First-principles data

crystal, space group, system, method, remark, result, measured
YAlN2, P4/mmm, on the lattice of YScN2, SevenNet-0 (machine-learned potential), -, shear modulus (Hill average) 90.16 GPa; Young's modulus (Hill average) 227.1 GPa; elastic constant C11 279.7 GPa; elastic constant C12 46.22 GPa; elastic constant C13 127.8 GPa; elastic constant C33 264.4 GPa, -
rock-salt LuS, Fm-3m, -2% biaxial strain in the (110) plane, PET-OMat-S (machine-learned potential), -, "energy relative to the unstrained cell 7.346 meV/atom; mean in-plane stress, positive in tension -3.276 GPa", -
ordered MnPS1.5Se1.5, R3, +3% biaxial strain parallel to (0001), r2SCAN+rVV10, -, calculated smallest direct gap 1.612 eV, -
HfSi5C3Ge3, Pm, -, WC, doubtful: it includes the strain energy of another functional's geometry, energy of formation 0.22 eV per atom, -
WZrTiS6, -, sheet, PW91, -, calculated band gap 0.00 eV, -
W3Ti, P2/m, uniaxially strained by +1.5% along [001], EAM (force field), -, volume 16.4 Å³ per atom, -
ordered Zr0.5Ti0.5N, P4/mmm, "under uniaxial strain of +1% in the [001] direction, other dimensions fixed", WC, -, density of states within about 0.2 eV of the Fermi level 0.435 states/eV per atom, -
ordered NiGe0.5Si0.5, P21/m, -, GGA-PBEsol, -, density of states within about 0.2 eV of the Fermi level 0.265 states/eV per atom, -
Al2TiLa3O9, Cmmm, -, r2SCAN+rVV10, -, net moment 0.06 μB per atom, -
HfCo3C2, P6/mmm, -, GGA-PBEsol, -, density of states within about 0.2 eV of the Fermi level 0.651 states/eV per atom, -
CuAgCl2, R3m, under 6 GPa pressure, GGA-PBE, -, calculated smallest direct gap 0.515 eV, -
ordered Hg0.5Zn0.5Se, P3m1, +1% biaxial strain parallel to (0001), r²SCAN, -, strain normal to the (0001) plane -0.738 %, -
ordered Si0.5Ge0.25Sn0.25, Pmm2, under +1.5% shear between [100] and [001], PBE0, -, calculated band gap 1.22 eV, -
silica, Cc, -, PBEsol+D3(BJ), -, mean electron mass 0.68 electron masses, "SiO2 (amorphous): electron mass 0.5 m_e (film, tunnelling effective mass, thermally grown thin oxide, Fowler-Nordheim tunnelling)"
W3MoO12, I4mm, -1.5% biaxial strain in the (100) plane, GGA-PBE, doubtful: the gap is so narrow that the bands may be inverted, hole mass (harmonic mean over directions) 1.719 m_e, -
half-Heusler NiScSb, F-43m, -, PET-OMat-S (machine-learned potential), -, longitudinal speed of sound in a polycrystal 5.444 km/s; transverse speed of sound in a polycrystal 3.220 km/s; elastic Debye temperature 398.4 K, -
β-nickel monoaluminide, -, "under uniaxial strain of +2% in the [111] direction, other dimensions fixed", EAM (force field), -, "energy relative to the unstrained cell 2.846 meV/atom; uniaxial stress, positive in tension 3.131 GPa", -
ZnCoTe2, P-3m1, uniaxially strained by +0.75% along [11-20], PET-OMat-S (machine-learned potential), -, volume 20.6 Å³ per atom, -
Sn3W2S5Se5, P3m1, -, rev-vdW-DF2, -, density of states within about 0.4 eV of the Fermi level 0.310 states/eV per atom, -
Ti2NbHfO8, Pm, -, GGA-PBE, -, energy of formation -3.03 eV per atom, -
Zr5PbBa4O15, Cmmm, -, LDA, -, mean electron mass 0.52 electron masses, -
ordered CsSrCl1.5Br1.5, P-4m2, -, LAK, -, calculated band gap 5.02 eV, -
willemite-II silicon nitride, I-43d, -, HSE06, -, calculated band gap 5.49 eV, Si3N4 (amorphous): band gap 5.0 eV (approximate value)
y-yttrium disilicate, -, uniaxially strained by +2% along [100], PET-OMat-S (machine-learned potential), -, "energy relative to the unstrained cell 1.882 meV/atom; uniaxial stress, positive in tension 2.319 GPa", -